Calculated properties

According to HSE06 on r2SCAN geometries, a Ga atom (bonded to 4 O; 3.08 Å from the defect) at interstitial H (charge -1; as H on metal; nearest metals Ga at 1.7 Å, Zn at 1.8 Å, Zn at 2.6 Å, In at 3.0 Å and Ga at 3.1 Å) in a-InGaZnO₄ obtained at a quenching rate of 270 K ps⁻¹ (remark: such values missed their lab check; a learned potential made the glass; usually not the lowest form at this charge) has a ⁷¹Ga quadrupolar coupling constant C_Q of 15.3 MHz.